Calculated properties

compound & space group & method & magnetic moment [μB per atom] \\
\hline
AlCsPoTe & I212121 & HSEsol & 0.00 \\
Cs3F5Sn & Amm2 & r2SCAN & 0.00 \\
cubic perovskite lead metagermanate & - & r2SCAN & 0.00 \\
CoNb2 & I4/mcm & r2SCAN & 0.00 \\
europium disilicide (EuSi2) & P6/mmm & r2SCAN & 0.00 \\
Cr2F12GaK4 & I41md & r2SCAN+U & 0.00 \\
BF6K3 & Fm-3m & r2SCAN0 & 0.00 \\
B4MoY & Cmmm & r2SCAN & 0.00 \\
niobium(IV) bromide (NbBr4) & Cc & r2SCAN+rVV10 & 0.00 \\
NpSi2Tc2 & I4/mmm & r2SCAN & 0.00 \\
Ta8GeTe & P4/nmm & PBE & 0.00 \\
AgSnF8 & C2/m & r2SCAN & 0.00 \\